Crystal & Space group & Functional & Energy relative to the I422 order with 100% unlike pairs [meV/atom] \\
\hline
KRbH$_2$I$_4$ & I4, no. 79 & HSE & -1.264 \\
Tl$_2$KCsSe$_4$ & I4, no. 79 & GGA-PBEsol & -2.570 \\